{"formula": "monoclinic Ca₈CuIr₂", "sg": "Cm", "xc": "r2SCAN meta-GGA", "bulk modulus [GPa]": 31}
{"formula": "tetragonal BIr₂RuSc", "sg": "P4/mmm", "xc": "r2SCAN meta-GGA", "lightness in the CIE L*a*b* color space": 75, "CIELAB a*": -2, "CIE b*": -6, "C*_ab": 6}
{"formula": "monoclinic BCuSe₂", "sg": "C2/m", "xc": "r2SCAN meta-GGA", "lightness in the CIE L*a*b* color space": 54, "CIELAB a*": 21, "CIE b*": 11, "C*_ab": 23}
{"formula": "Y6Rh2Zn", "sg": "Immm", "xc": "r2SCAN meta-GGA", "magnetic moment per atom [μ_B/atom]": 0.0}
{"formula": "MgAgZn", "sg": "Imma", "xc": "r2SCAN meta-GGA", "reflectivity at 450 nm [%]": 68, "reflectivity at 550 nm [%]": 70, "reflectivity at 633 nm [%]": 76, "reflectivity at 650 nm [%]": 76}
{"formula": "ZrRh2Ag", "sg": "P4/mmm", "xc": "r2SCAN meta-GGA", "average partial charge on zirconium by Bader partitioning [e]": 1.73, "average partial charge on rhodium by Bader partitioning [e]": -0.72, "average partial charge on silver by Bader partitioning [e]": -0.29}
{"formula": "RbAg4Cl7", "sg": "Immm", "xc": "r²SCAN+rVV10", "absorption cross section per unit volume of a small sphere in water from 400 to 700 nm [μm²/μm³]": 7.4, "absorption cross section per unit volume of a small sphere in water from 700 to 1350 nm [μm²/μm³]": 39}
{"formula": "tetragonal AuTiZn₆", "sg": "P4/mmm", "xc": "r2SCAN meta-GGA", "DOS at the Fermi level [per eV per atom]": 0.32}
{"formula": "tetragonal Ga₃In₄Sr", "sg": "P4/mmm", "xc": "r2SCAN meta-GGA", "absolute value of eQV_zz/h at the indium nucleus [MHz]": 107, "highest-frequency In NQR line [MHz]": 17.7}
{"formula": "MnSnF4", "sg": "P-1", "xc": "r²SCAN+U", "maximum sphere-projected spin moment [μB]": 4.25}
{"formula": "orthorhombic GeMn₂Ni₂Si", "sg": "Pmc2₁", "xc": "r2SCAN meta-GGA", "magnetic moment per atom [μ_B/atom]": 1.1}
{"formula": "rhombohedral Mo₆RbSe₇", "sg": "R3̄", "xc": "r2SCAN meta-GGA", "Mo 4d partial density of states at the Fermi level per eV per Mo atom": 0.49, "Se 4p partial density of states at the Fermi level per eV per Se atom": 0.25}
{"formula": "tetragonal NbRuSi₂Y₂", "sg": "P4̄m2", "xc": "r2SCAN meta-GGA", "(ρλ)_max (worst transport axis) [×10⁻¹⁶ Ω m²]": 58.7}
{"formula": "cubic PuRb₂Se₆U", "sg": "Fm3̄m", "xc": "r²SCAN+rVV10", "spontaneous magnetization [T]": 0.15, "spin polarization ratio at the Fermi level [%]": 97}
{"formula": "monoclinic I₃TlV", "sg": "C2/c", "xc": "r²SCAN+U+rVV10", "shortest V–I bond length [angstrom]": 2.83, "shortest Tl–I bond length [angstrom]": 3.47}
{"formula": "monoclinic AlF₈Hg₂Na", "sg": "C2/m", "xc": "r2SCAN meta-GGA", "effective electron mass at 20° to the ab-plane normal [m_0]": 0.52, "electron m* (∥ b) [m_0]": 0.61, "effective mass m_n* for electrons 20° away from the a axis [m_0]": 0.67}